When Pd4GeSi in P-6m2 is calculated with MACE-MPA-0 (machine-learned potential), the atomic volume is 14.9 Å3/atom.